With ωB97X-D3(BJ), we obtain for gaseous Mo(CO)2(NO)⁺ (singlet, cation of: dicarbonyl(nitrosyl)molybdenum) a Hirshfeld charge on the Mo atom of 0.79 e, a Hirshfeld charge on each carbonyl ligand of 0.08 e and a Hirshfeld charge on the nitrosyl ligand of 0.05 e.

Calculations on gaseous MoCl2Br2⁺ (doublet, cation of: dibromodichloromolybdenum) with ωB97X-D3(BJ) yield a Hirshfeld charge on the Mo atom of 0.69 e, a Hirshfeld charge on each Cl atom of 0.04 e, a Hirshfeld charge on each Br atom of 0.11 e, a Hirshfeld spin population on the Mo atom of 0.74, a Hirshfeld spin population on each Cl atom of 0.05 and a Hirshfeld spin population on each Br atom of 0.08.

With ωB97X-D3(BJ), we obtain for gaseous Mo(SiH3)F5 (name: pentafluoro(silyl)molybdenum) a Hirshfeld charge on the Mo atom of 0.95 e, a Hirshfeld charge on the silyl ligand of 0.12 e, a least positive Hirshfeld charge on one F atom of -0.22 e and a most positive Hirshfeld charge on one F atom of -0.19 e.

With ωB97X-D3(BJ), we obtain for gaseous MoCpCl(CO)⁻ (doublet, anion of: carbonylchloro(cyclopentadienyl)molybdenum) a Hirshfeld charge on the Mo atom of 0.30 e, a Hirshfeld charge on the cyclopentadienyl ligand of -0.38 e, a Hirshfeld charge on the Cl atom of -0.46 e, a Hirshfeld charge on the carbonyl ligand of -0.46 e, a Hirshfeld spin population on the Mo atom of 0.89 and a Hirshfeld spin population on the cyclopentadienyl ligand of 0.11.

With ωB97X-D3(BJ), we obtain for gaseous MoCl2Br (name: bromodichloromolybdenum) a Hirshfeld charge on the Mo atom of 0.53 e, a Hirshfeld charge on each Cl atom of -0.18 e, a Hirshfeld charge on the Br atom of -0.16 e, a Hirshfeld spin population on the Mo atom of 2.69, a Hirshfeld spin population on each Cl atom of 0.10 and a Hirshfeld spin population on the Br atom of 0.10.

Calculations on gaseous MoOCl(OH)⁻ (doublet, anion of: chloro(hydroxo)oxomolybdenum) with ωB97X-D3(BJ) yield a Hirshfeld charge on the Mo atom of 0.22 e, a Hirshfeld charge on the lone O on the central Mo of -0.47 e, a Hirshfeld charge on the Cl atom of -0.41 e, a Hirshfeld charge on the hydroxo ligand of -0.35 e, a Hirshfeld spin population on the Mo atom of 0.93 and a Hirshfeld spin population on the lone O on the central Mo of -0.03.

With ωB97X-D3(BJ), we obtain for gaseous MoCp2Me2⁻ (doublet, anion of: bis(cyclopentadienyl)dimethylmolybdenum) a Hirshfeld charge on the Mo atom of 0.48 e, a least positive Hirshfeld charge on one cyclopentadienyl ligand of -0.48 e, a most positive Hirshfeld charge on one cyclopentadienyl ligand of -0.36 e, a Hirshfeld charge on each methyl ligand of -0.32 e, a Hirshfeld spin population on the Mo atom of 0.69 and a lowest Hirshfeld spin population on one cyclopentadienyl ligand of 0.06.

Calculations on gaseous MoH(CO)4 (name: tetracarbonylhydridomolybdenum) with ωB97X-D3(BJ) yield a Hirshfeld charge on the Mo atom of 0.33 e, a Hirshfeld charge on the H atom of -0.06 e, a least positive Hirshfeld charge on one carbonyl ligand of -0.08 e, a most positive Hirshfeld charge on one carbonyl ligand of -0.06 e, a Hirshfeld spin population on the Mo atom of 0.66 and a Hirshfeld spin population on the H atom of 0.00.

Calculations on gaseous Mo(CO)2(PH3)⁻ (doublet, anion of: dicarbonyl(phosphine)molybdenum) with ωB97X-D3(BJ) yield a Hirshfeld charge on the Mo atom of -0.22 e, a Hirshfeld charge on each carbonyl ligand of -0.37 e, a Hirshfeld charge on the phosphine ligand of -0.05 e, a Hirshfeld spin population on the Mo atom of 0.93, a Hirshfeld spin population on each carbonyl ligand of 0.01 and a Hirshfeld spin population on the phosphine ligand of 0.04.

With ωB97X-D3(BJ), we obtain for gaseous Mo(cod)(CO)2 (name: dicarbonyl(1,5-cyclooctadiene)molybdenum) a Hirshfeld charge on the Mo atom of 0.42 e, a Hirshfeld charge on the 1,5-cyclooctadiene ligand of -0.10 e, a least positive Hirshfeld charge on one carbonyl ligand of -0.18 e and a most positive Hirshfeld charge on one carbonyl ligand of -0.13 e.

With ωB97X-D3(BJ), we obtain for gaseous Mo(OH)3 (name: trihydroxomolybdenum) a Hirshfeld charge on the Mo atom of 0.69 e, a Hirshfeld charge on each hydroxo ligand of -0.23 e, a Hirshfeld spin population on the Mo atom of 2.72 and a Hirshfeld spin population on each hydroxo ligand of 0.09.

Calculations on gaseous MoClI (name: chloroiodomolybdenum) with ωB97X-D3(BJ) yield a Hirshfeld charge on the Mo atom of 0.45 e, a Hirshfeld charge on the Cl atom of -0.25 e, a Hirshfeld charge on the I atom of -0.20 e, a Hirshfeld spin population on the Mo atom of 3.74, a Hirshfeld spin population on the Cl atom of 0.13 and a Hirshfeld spin population on the I atom of 0.12.

With ωB97X-D3(BJ), we obtain for gaseous MoCl3(NMe2)⁺ (doublet, cation of: trichloro(dimethylamido)molybdenum) a Hirshfeld charge on the Mo atom of 0.77 e, a least positive Hirshfeld charge on one Cl atom of -0.04 e, a most positive Hirshfeld charge on one Cl atom of -0.01 e, a Hirshfeld charge on the dimethylamido ligand of 0.33 e, a Hirshfeld spin population on the Mo atom of 0.83 and a lowest Hirshfeld spin population on one Cl atom of 0.06.

With ωB97X-D3(BJ), we obtain for gaseous MoCp2Me⁺ (triplet, cation of: bis(cyclopentadienyl)(methyl)molybdenum) (remark: a ground state's spin is unsure) a Hirshfeld charge on the Mo atom of 0.61 e, a Hirshfeld charge on each cyclopentadienyl ligand of 0.25 e, a Hirshfeld charge on the methyl ligand of -0.12 e, a Hirshfeld spin population on the Mo atom of 1.66, a lowest Hirshfeld spin population on one cyclopentadienyl ligand of 0.14 and a highest Hirshfeld spin population on one cyclopentadienyl ligand of 0.15.

Calculations on gaseous MoMeF3⁺ (doublet, cation of: trifluoro(methyl)molybdenum) with ωB97X-D3(BJ) yield a Hirshfeld charge on the Mo atom of 1.20 e, a Hirshfeld charge on the methyl ligand of 0.15 e, a least positive Hirshfeld charge on one F atom of -0.12 e, a most positive Hirshfeld charge on one F atom of -0.10 e, a Hirshfeld spin population on the Mo atom of 0.82 and a Hirshfeld spin population on the methyl ligand of 0.04.

With ωB97X-D3(BJ), we obtain for gaseous Mo(NtBu) (name: (tert-butylimido)molybdenum) (remark: a ground state's spin is unsure) a Hirshfeld charge on the Mo atom of 0.13 e, a Hirshfeld charge on the tert-butylimido ligand of -0.13 e, a Hirshfeld spin population on the Mo atom of 2.15 and a Hirshfeld spin population on the tert-butylimido ligand of -0.14.

Calculations on gaseous MoO2Cl2(OH2) (name: aquadichlorodioxomolybdenum) with ωB97X-D3(BJ) yield a Hirshfeld charge on the Mo atom of 0.86 e, a Hirshfeld charge on each lone O on the central Mo of -0.29 e, a Hirshfeld charge on each Cl atom of -0.21 e and a Hirshfeld charge on the aqua ligand of 0.15 e.

Calculations on gaseous MoCl3(NMe2)⁻ (quartet, anion of: trichloro(dimethylamido)molybdenum) with ωB97X-D3(BJ) yield a Hirshfeld charge on the Mo atom of 0.46 e, a least positive Hirshfeld charge on one Cl atom of -0.40 e, a most positive Hirshfeld charge on one Cl atom of -0.38 e, a Hirshfeld charge on the dimethylamido ligand of -0.27 e, a Hirshfeld spin population on the Mo atom of 2.53 and a lowest Hirshfeld spin population on one Cl atom of 0.11.

With ωB97X-D3(BJ), we obtain for gaseous MoCpBr2⁺ (triplet, cation of: dibromo(cyclopentadienyl)molybdenum) a Hirshfeld charge on the Mo atom of 0.64 e, a Hirshfeld charge on the cyclopentadienyl ligand of 0.43 e, a Hirshfeld charge on each Br atom of -0.03 e, a Hirshfeld spin population on the Mo atom of 1.70, a Hirshfeld spin population on the cyclopentadienyl ligand of 0.09 and a Hirshfeld spin population on each Br atom of 0.10.

With ωB97X-D3(BJ), we obtain for gaseous Mo(CO)5(PH3) (name: pentacarbonyl(phosphine)molybdenum) a Hirshfeld charge on the Mo atom of 0.14 e, a least positive Hirshfeld charge on one carbonyl ligand of -0.08 e, a most positive Hirshfeld charge on one carbonyl ligand of -0.05 e and a Hirshfeld charge on the phosphine ligand of 0.16 e.

With ωB97X-D3(BJ), we obtain for gaseous MoO2Cl(NEt2)⁻ (doublet, anion of: chloro(diethylamido)dioxomolybdenum) a Hirshfeld charge on the Mo atom of 0.70 e, a Hirshfeld charge on each O atom of -0.49 e, a Hirshfeld charge on the Cl atom of -0.35 e, a Hirshfeld charge on the diethylamido ligand of -0.36 e, a Hirshfeld spin population on the Mo atom of 0.79 and a Hirshfeld spin population on each O atom of 0.03.

Calculations on gaseous Mo(NtBu)H2⁻ (quartet, anion of: (tert-butylimido)dihydridomolybdenum) with ωB97X-D3(BJ) yield a Hirshfeld charge on the Mo atom of 0.09 e, a Hirshfeld charge on the tert-butylimido ligand of -0.56 e, a Hirshfeld charge on each lone H on the central Mo of -0.27 e, a Hirshfeld spin population on the Mo atom of 2.83, a Hirshfeld spin population on the tert-butylimido ligand of 0.08 and a Hirshfeld spin population on each lone H on the central Mo of 0.04.

Calculations on gaseous MoO2Cl2(NMe3)⁺ (doublet, in loosely held pieces, cation of: dichlorodioxo(trimethylamine)molybdenum) with ωB97X-D3(BJ) yield a Hirshfeld charge on the Mo atom of 0.89 e, a least positive Hirshfeld charge on one O atom of -0.33 e, a most positive Hirshfeld charge on one O atom of -0.30 e, a Hirshfeld charge on each Cl atom of -0.09 e, a Hirshfeld spin population on the Mo atom of 0.00 and a lowest Hirshfeld spin population on one O atom of 0.00.

Calculations on gaseous MoSF2⁻ (quartet, anion of: difluorosulfidomolybdenum) with ωB97X-D3(BJ) yield a Hirshfeld charge on the Mo atom of 0.38 e, a Hirshfeld charge on the S atom of -0.63 e, a Hirshfeld charge on each F atom of -0.37 e, a Hirshfeld spin population on the Mo atom of 2.69, a Hirshfeld spin population on the S atom of 0.16 and a Hirshfeld spin population on each F atom of 0.08.